First-principles data

HSEsol gives BaTa₂O₆ (barium metatantalate) (P-31m) a calculated band gap of 6.0 eV. Experimentally, BaTa2O6 (orthorhombic) has a band gap of 4.1 eV. r2SCAN+U predicts that MnP₂O₇ (P6₃/m) has a formation energy of -2.2 eV/atom. r2SCAN meta-GGA gives the (105) surface of Fe₂Ir (I4/mmm) a work function of 4.4 eV. r2SCAN meta-GGA predicts that AgGaSnSe₄ (I-4) has a shear modulus of 15 GPa and a Young's modulus of 40 GPa.